r2SCAN with semicore states gives a Zn atom (bonded to 5 O at 1.91 to 2.35 Å) in InGaZnO4 in a low-density amorphous state at 4.75 g/cm³ (quenched, defect-free, sample ID 8) (remark: such values missed their lab check; a learned potential made the glass) a ⁶⁷Zn quadrupole coupling C_Q (eQV_zz/h) of -34.6 MHz.